{"compound": "melt-quenched amorphous Hf33.33O66.67", "system": "Mg at the Hf position (MgHf), mean of the individual site values", "method": "HSE06", "remark": "this method missed its lab check; a learned potential made the glass; only 2 of 6 sites gave a value", "vertical transition level (-2 → -1) relative to the valence band maximum [eV]": 0.19, "unrelaxed charge transition level, energy below E_CBM, -2 → -1 in the -2 geometry [eV]": 5.51}